Calculated properties

1. beta-TiBr3 (P63/mcm), at 300 K: r2SCAN+U+rVV10 median phonon group velocity (heat-carrying modes, minimum-κ direction) 0.94 km s⁻¹, median relaxation time τ of the heat carriers in the most thermally resistive direction 11 ps
2. Ba5CrN5 (C2/m), at 600 K: r2SCAN+rVV10 median heat-carrier speed in the most thermally conductive direction 1.9 km s⁻¹, median τ of heat-carrying phonons along the κ$_{max}$ direction 12 ps